DFT results

Task: estimate the r2SCAN meta-GGA result for kalsilite KAlSiO4 (space group P31c).
Answer: number of electrons in occupied 3p states per K atom 6.0, barycentre of the filled part of the K 3p band referenced to the valence band edge Ev -11.35 eV, number of electrons in occupied 3p states per Al atom 0.7, barycentre of the filled part of the Al 3p band referenced to the valence band edge Ev -3.57 eV, number of electrons in occupied 3p states per Si atom 0.9 and barycentre of the filled part of the Si 3p band referenced to the valence band edge Ev -3.99 eV

Task: estimate the r2SCAN meta-GGA result for Y2Zn5Al3 (space group Ibam).
Answer: number of electrons in occupied 4d states per Y atom 2.5, occupied Y 4d band centre relative to EF -2.03 eV, number of electrons in occupied 3d states per Zn atom 9.9, occupied Zn 3d band centre relative to EF -7.64 eV, number of electrons in occupied 3p states per Al atom 3.0 and occupied Al 3p band centre relative to EF -2.90 eV

Q: What does r2SCAN+U give for La3FeO7 (space group Cmcm)?
A: The number of electrons in occupied 5d states per La atom is 1.1, the occupied La 5d band centre relative to EF is -2.19 eV, the number of electrons in occupied 4f states per La atom is 0.2, the occupied La 4f band centre relative to EF is -1.24 eV, the number of electrons in occupied 3d states per Fe atom is 5.6 and the occupied Fe 3d band centre relative to EF is -5.36 eV.

Q: What does r2SCAN meta-GGA give for TiPtAl (space group P-62c)?
A: The number of electrons in occupied 3d states per Ti atom is 2.8, the occupied Ti 3d band centre relative to EF is -2.03 eV, the number of electrons in occupied 5d states per Pt atom is 8.9, the occupied Pt 5d band centre relative to EF is -4.35 eV, the number of electrons in occupied 3p states per Al atom is 2.4 and the occupied Al 3p band centre relative to EF is -3.42 eV.

Q: What does r2SCAN meta-GGA give for Mg2InGa (space group P4/mmm)?
A: The number of electrons in occupied 5s states per In atom is 1.4, the occupied In 5s band centre relative to EF is -5.55 eV, the number of electrons in occupied 5p states per In atom is 2.8, the occupied In 5p band centre relative to EF is -3.17 eV, the number of electrons in occupied 4s states per Ga atom is 1.5 and the occupied Ga 4s band centre relative to EF is -5.86 eV.

Q: What does r2SCAN meta-GGA give for Ti4FeSi (space group P4/mcc)?
A: The number of electrons in occupied 3d states per Ti atom is 2.9, the occupied Ti 3d band centre relative to EF is -1.39 eV, the number of electrons in occupied 3d states per Fe atom is 6.8, the occupied Fe 3d band centre relative to EF is -2.45 eV, the number of electrons in occupied 3p states per Si atom is 3.2 and the occupied Si 3p band centre relative to EF is -3.43 eV.

Q: What does r2SCAN meta-GGA give for HfZrTiNiPd3As4 (space group Pm)?
A: The number of electrons in occupied 4p states per As atom is 3.8 and the occupied As 4p band centre relative to EF is -4.20 eV.

Q: What does r2SCAN meta-GGA give for MgGa4O7 (space group C2/c)?
A: The number of electrons in occupied 4s states per Ga atom is 0.5, the barycentre of the filled part of the Ga 4s band referenced to the valence band edge Ev is -5.36 eV, the number of electrons in occupied 4p states per Ga atom is 0.7, the barycentre of the filled part of the Ga 4p band referenced to the valence band edge Ev is -3.13 eV, the number of electrons in occupied 2p states per O atom is 5.0 and the barycentre of the filled part of the O 2p band referenced to the valence band edge Ev is -2.09 eV.

Task: estimate the r2SCAN meta-GGA result for Y3Os (space group Pnma).
Answer: number of electrons in occupied 4d states per Y atom 2.0, occupied Y 4d band centre relative to EF -1.71 eV, number of electrons in occupied 5d states per Os atom 7.3 and occupied Os 5d band centre relative to EF -2.09 eV

Task: estimate the r2SCAN+rVV10 result for C4H2Cl2N4O3 (space group P21/c).
Answer: number of electrons in occupied 2p states per C atom 2.4, barycentre of the filled part of the C 2p band referenced to the valence band edge Ev -5.88 eV, number of electrons in occupied 1s states per H atom 0.3, barycentre of the filled part of the H 1s band referenced to the valence band edge Ev -7.57 eV, number of electrons in occupied 2p states per O atom 4.3 and barycentre of the filled part of the O 2p band referenced to the valence band edge Ev -4.92 eV

Q: What does r2SCAN+rVV10 give for C5H5BrCuIN2 (space group P21/c)?
A: The number of electrons in occupied 3d states per Cu atom is 9.8, the barycentre of the filled part of the Cu 3d band referenced to the valence band edge Ev is -1.31 eV, the number of electrons in occupied 2p states per C atom is 2.4, the barycentre of the filled part of the C 2p band referenced to the valence band edge Ev is -6.11 eV, the number of electrons in occupied 2p states per N atom is 3.5 and the barycentre of the filled part of the N 2p band referenced to the valence band edge Ev is -6.10 eV.

Q: What does r2SCAN+rVV10 give for Tl2SrPuS4 (space group P2/m)?
A: The number of electrons in occupied 3p states per S atom is 4.7 and the barycentre of the filled part of the S 3p band referenced to the valence band edge Ev is -2.27 eV.